Compound & Space group & System & Functional & Result \\
\hline
InAl3O6 & Cm & +1.6% biaxial strain parallel to (001), zero out-of-plane strain & SevenNet-l3i5 (machine-learned potential) & strain energy 2.727 meV per atom; mean in-plane stress (negative in compression) 2.288 GPa \\
zinc-blende GaAs & F-43m & +0.8% uniaxial strain along [110] & SevenNet-0 (machine-learned potential) & strain energy 0.338 meV per atom; longitudinal stress in uniaxial tension (+) or compression (−) 0.570 GPa \\
Cu3Al & P4/mmm & -4.5% strain along the [001] axis, no transverse cell relaxation & EAM (force field) & strain energy 15.87 meV per atom; longitudinal stress in uniaxial tension (+) or compression (−) -10.06 GPa \\
ReO3-type WO3 & - & under biaxial strain of -1.5% in the (001) plane & DFT-PBE & strain energy 13.73 meV per atom; mean in-plane stress (negative in compression) -10.60 GPa \\
GaSe & - & sheet, -2% biaxial strain in its plane & DFT (LDA) & strain energy 7.873 meV per atom; mean normal membrane stress (tension positive) -2.206 N/m \\
rock-salt TiN & - & +1.5% strain along the [111] axis, no transverse cell relaxation & PET-OMAD-S (machine-learned potential) & strain energy 3.026 meV per atom; longitudinal stress in uniaxial tension (+) or compression (−) 6.879 GPa \\
MoTe2 & - & 2D sheet, biaxial strain ε∥ = +1% & Stillinger-Weber (force field) & strain energy 2.409 meV per atom; mean normal membrane stress (tension positive) 1.022 N/m \\
Cd2STe & P3m1 & +1.5% biaxial strain in the (0001) plane & PET-OMAD-S (machine-learned potential) & strain energy 3.048 meV per atom; mean in-plane stress (negative in compression) 1.107 GPa \\
CsW2O6 & Fd-3m & under biaxial strain of +2% in the (001) plane & DFT-PBE & strain energy 8.259 meV per atom; mean in-plane stress (negative in compression) 4.503 GPa \\
Ga3Al3N5P & P3m1 & -0.5% axial strain in the [1-100] direction & PET-MAD-S 1.6 (machine-learned potential) & strain energy 0.203 meV per atom; longitudinal stress in uniaxial tension (+) or compression (−) -1.096 GPa \\
hcp Co & P63/mmc & -1% uniaxial strain along [0001] & EAM (force field) & strain energy 1.058 meV per atom; longitudinal stress in uniaxial tension (+) or compression (−) -3.077 GPa \\
WMoSi4 & C2/m & +1% axial strain in the [100] direction & DFT-PBEsol & strain energy 1.978 meV per atom; longitudinal stress in uniaxial tension (+) or compression (−) 4.802 GPa \\